DFT results

ZrAuIn [P6$_3$/mmc, #194] by HSE06 → N(E) within ~0.2 eV of E$_F$ 0.274 states/eV per atom
LaPtAs [I4$_1$md, #109], biaxially strained by +3% in the (110) plane by LDA+SOC → N(E) within ~0.2 eV of E$_F$ 0.506 states/eV per atom